Computed values

At the LAK on r2SCAN geometries level, an H atom (neighbours Ga at 1.77 Å (which has 3 O), In at 1.84 Å (5 O), In at 2.44 Å (5 O); nearest O at 2.32 and 2.41 Å) at an O vacancy holding one H (charge 0; as H on metal; the missing O was bonded to 3 In and 1 Ga; nearest metals Ga at 1.7 Å, In at 2.0 Å, In at 2.3 Å, In at 2.5 Å and Ga at 3.4 Å) in am-InGaZnO4 (remark: a learned potential made the glass; this form is never the stable one in HSE06) shows a l = 0 component of the spin population in the atom's PAW augmentation sphere of 0.002 electrons.